DFT results

When an O atom (bonded to 2 Ga; 1.97 Å from the defect) at interstitial H (charge +1; as a hydroxyl; nearest metals Ga at 2.4 Å, Ga at 2.5 Å, Ga at 2.8 Å, Ga at 3.3 Å and Ga at 3.3 Å) in amorphous form of Ga<sub>2</sub>O<sub>3</sub> is calculated with r2SCAN (remark: such values missed their lab check; a learned potential made the glass; includes a lasting rearrangement of the glass), the ¹⁷O quadrupole coupling C_Q (eQV_zz/h) is -6.75 MHz and the η<sub>Q</sub> is 0.46.

We ran LAK on r2SCAN geometries on an O atom (bonded to 1 In and 2 Ga; 3.50 Å from the defect) at an O vacancy holding two H (charge 0; as two H on metals; the missing O was bonded to 1 In, 1 Ga and 2 Zn; nearest metals Ga at 1.9 Å, Zn at 2.2 Å, In at 2.4 Å, Zn at 2.5 Å and Ga at 3.5 Å) in amorphous InGaZnO4 (cooled at 3 K/ps) (remark: such values missed their lab check; a learned potential made the glass) and found that its ¹⁷O quadrupole coupling C_Q (eQV_zz/h) is 3.98 MHz.

When an O atom (bonded to 3 Ga; to 1 In and 2 Ga without the defect; 2.05 Å from the defect) at interstitial H (charge -1; as a hydroxyl; nearest metals In at 2.6 Å, In at 2.7 Å, Ga at 2.9 Å, Ga at 3.0 Å and Ga at 3.2 Å) in amorphous oxide of In and Ga in the atomic ratio 1:2 is calculated with HSE06 on r2SCAN geometries (remark: such values missed their lab check; a learned potential made the glass; metals trap two of the electrons, and in HSE06 such forms are almost never as stable as charge +1; includes a lasting rearrangement of the glass), the ¹⁷O quadrupole coupling C_Q (eQV_zz/h) is 4.69 MHz.

We ran HSE06 on r2SCAN geometries on an O atom (bonded to 3 Ga; 3.34 Å from the defect) at an O vacancy (charge 0; the missing O was bonded to 2 Ga and 1 Zn; nearest metals Ga at 1.4 Å, Ga at 1.5 Å, Zn at 2.1 Å, Ga at 2.8 Å and Ga at 3.7 Å) in amorphous mixed oxide of indium, gallium and zinc in the atomic proportions 2:1:1 (remark: such values missed their lab check; a learned potential made the glass) and found that its ¹⁷O quadrupole coupling C_Q (eQV_zz/h) is 6.11 MHz.

When an O atom (bonded to 4 In; 3.46 Å from the defect) at interstitial H (charge +1; as a hydroxyl; nearest metals In at 2.5 Å, In at 2.5 Å, In at 2.7 Å, In at 2.8 Å and In at 2.9 Å) in amorphous form of In<sub>2</sub>O<sub>3</sub> is calculated with LAK on r2SCAN geometries (remark: such values missed their lab check; a learned potential made the glass), the ¹⁷O quadrupole coupling C_Q (eQV_zz/h) is -3.13 MHz.

We ran r2SCAN on an O atom (bonded to 1 In and 2 Ga; 3.94 Å from the defect) at an O vacancy (charge +2; the missing O was bonded to 2 In and 1 Ga; nearest metals Ga at 2.2 Å, In at 2.5 Å, In at 2.6 Å, Ga at 3.1 Å and In at 3.4 Å) in amorphous mixed oxide of indium, gallium and zinc in the atomic proportions 1:4:1 (remark: such values missed their lab check; a learned potential made the glass) and found that its ¹⁷O quadrupole coupling C_Q (eQV_zz/h) is 5.11 MHz and its η<sub>Q</sub> is 0.04.

When an O atom (bonded to 2 In and 1 Ga; 3.74 Å from the defect) at an O vacancy (charge 0; the missing O was bonded to 1 In and 2 Ga; nearest metals Ga at 1.4 Å, In at 1.7 Å, Ga at 2.9 Å, Zn at 3.3 Å and Ga at 3.4 Å) in amorphous mixed oxide of indium, gallium and zinc in the atomic proportions 1:2:1 is calculated with r2SCAN (remark: such values missed their lab check; a learned potential made the glass), the ¹⁷O quadrupole coupling C_Q (eQV_zz/h) is 7.11 MHz and the η<sub>Q</sub> is 0.37.

When an O atom (bonded to 1 In, 1 Ga and 1 Zn; to 2 In, 1 Ga and 1 Zn without the defect; 2.53 Å from the defect) at an O vacancy (charge 0; the missing O was bonded to 2 In and 1 Ga; nearest metals Ga at 1.5 Å, In at 1.8 Å, Zn at 3.2 Å, In at 3.3 Å and Zn at 3.4 Å) in amorphous mixed oxide of indium, gallium and zinc in the atomic proportions 5:1:6 is calculated with HSE06 on r2SCAN geometries (remark: such values missed their lab check; a learned potential made the glass; includes a lasting rearrangement of the glass), the ¹⁷O quadrupole coupling C_Q (eQV_zz/h) is 4.84 MHz.

We ran HSE06 on r2SCAN geometries on an O atom (bonded to 2 In and 1 Ga at 1.84 to 2.20 Å) in amorphous In-Ga-Zn oxide (In:Ga:Zn = 4:2:3) (defect-free, quenched sample 1) (remark: such values missed their lab check; a learned potential made the glass) and found that its ¹⁷O quadrupole coupling C_Q (eQV_zz/h) is 5.65 MHz.

When an O atom (bonded to 3 In and 1 Ga; to 3 In without the defect; 2.66 Å from the defect) at interstitial H (charge -1; as H on metal; nearest metals In at 1.8 Å, Zn at 2.1 Å, In at 2.6 Å, Zn at 2.8 Å and In at 3.0 Å) in amorphous mixed oxide of indium, gallium and zinc in the atomic proportions 4:1:1 is calculated with r2SCAN (remark: such values missed their lab check; a learned potential made the glass; usually not the lowest form at this charge), the ¹⁷O quadrupole coupling C_Q (eQV_zz/h) is -1.32 MHz and the η<sub>Q</sub> is 0.62.

When an O atom (bonded to 2 In and 1 Zn; to 3 In and 1 Zn without the defect; 3.02 Å from the defect) at an O vacancy holding one H (charge -1; as H on metal; the missing O was bonded to 3 In and 1 Ga; nearest metals Ga at 1.7 Å, In at 2.4 Å, In at 2.6 Å, In at 2.9 Å and In at 3.4 Å) in amorphous mixed oxide of indium, gallium and zinc in the atomic proportions 3:1:1 is calculated with r2SCAN (remark: such values missed their lab check; a learned potential made the glass; it may ionize in a larger cell; metals trap two of the electrons, and in HSE06 such forms are almost never as stable as charge +1; includes a lasting rearrangement of the glass), the ¹⁷O quadrupole coupling C_Q (eQV_zz/h) is 5.80 MHz and the η<sub>Q</sub> is 0.77.

We ran LAK on r2SCAN geometries on an O atom (bonded to 1 Ga and 2 Zn; 3.25 Å from the defect) at an O vacancy holding one H (charge -1; as H on metal; the missing O was bonded to 2 Ga and 1 Zn; nearest metals Ga at 1.7 Å, Zn at 1.8 Å, Ga at 2.5 Å, Zn at 3.1 Å and Zn at 3.3 Å) in amorphous oxide of Ga and Zn in the atomic ratio 1:5 (remark: such values missed their lab check; a learned potential made the glass; metals trap two of the electrons, and in HSE06 such forms are almost never as stable as charge +1) and found that its ¹⁷O quadrupole coupling C_Q (eQV_zz/h) is 3.43 MHz.

When an O atom (bonded to 1 In and 2 Zn at 1.87 to 2.03 Å) in amorphous In-Zn oxide (In:Zn = 1:3) (defect-free, quenched sample 3) is calculated with r2SCAN with semicore states (remark: such values missed their lab check; a learned potential made the glass), the ¹⁷O quadrupole coupling C_Q (eQV_zz/h) is 3.57 MHz.

We ran r2SCAN with semicore states on an O atom (bonded to 1 In and 2 Ga at 1.84 to 2.23 Å) in amorphous In-Ga oxide (In:Ga = 2:1) (defect-free, quenched sample 2) (remark: such values missed their lab check; a learned potential made the glass) and found that its ¹⁷O quadrupole coupling C_Q (eQV_zz/h) is 6.04 MHz.

We ran r2SCAN on an O atom (bonded to 1 Ga and 2 Zn; 2.65 Å from the defect) at interstitial H (charge -1; as H on metal; nearest metals Ga at 1.6 Å, Ga at 2.1 Å, Ga at 2.9 Å, Zn at 3.1 Å and Zn at 3.2 Å) in amorphous oxide of Ga and Zn in the atomic ratio 2:1 (remark: such values missed their lab check; a learned potential made the glass; usually not the lowest form at this charge; includes a lasting rearrangement of the glass; the sign means little, as η is near 1) and found that its ¹⁷O quadrupole coupling C_Q (eQV_zz/h) is 4.49 MHz and its η<sub>Q</sub> is 1.

When an O atom (bonded to 1 In and 2 Ga at 1.80 to 2.14 Å) in amorphous oxide of In and Ga in the atomic ratio 1:1 (defect-free, melt-quenched sample 4) is calculated with r2SCAN with semicore states (remark: such values missed their lab check; a learned potential made the glass), the ¹⁷O quadrupole coupling C_Q (eQV_zz/h) is 5.93 MHz.